formula & symmetry & case & method & structural energy difference relative to the Pm-3m form [meV per atom] \\
\hline
cubic BaZrO$_3$ & Pm-3m, cubic & Amm2 symmetry before relaxation & SevenNet-0 (machine-learned potential) & 0.00 \\
BiAlO3 & P4mm & - & DFT (PBEsol) & -45.58 \\